Task: estimate the TASK result for Ba2PbTeO6 (space group C2/m).
Answer: hole conductivity effective mass (directional harmonic mean) 0.846 m₀

Q: What does PET-MAD-S 1.6 (machine-learned potential) give for Cu2ZnSnSe2Te2 (space group C2)?
A: The lowest Γ-point phonon frequency excluding acoustic modes (imaginary reported as negative) is 58.45 cm⁻¹.

Task: estimate the AM05 result for AuZnAs (space group P4/nmm) (remark: doubtful: it includes the strain energy of another functional's geometry).
Answer: configurational energy (F-43m ordering taken as zero) 67.85 meV atom⁻¹

Q: What does HSE06+D3 give for C5FeO5 (space group C2/c) (at 1 GPa)?
A: The largest C–ligand distance in the first coordination shell is 1.146 angstrom and the volume change is -8.150 %.